First-principles data

[DFT-HSE06] LiMg4Fe2H13 (No. 194): calculated Eg (direct) = 4.27 eV, calculated band gap with SOC = 4.26 eV
[GW (G0W0 from r²SCAN)] Ag2CdSiTe4 (No. 121): calculated Eg (direct) = 1.20 eV, Z(VBM) = 0.75, QP weight at the CBM = 0.77, calculated band gap with SOC = 1.01 eV, calculated minimum direct band gap with spin-orbit coupling = 1.01 eV
[DFT-HSE06] C11H11AgN2O3S (No. 2): calculated Eg (direct) = 2.59 eV, calculated band gap with SOC = 2.58 eV
[DFT-HSE06] Mg(N3)2·6H2O (No. 69): calculated Eg (direct) = 6.05 eV, calculated band gap with SOC = 6.01 eV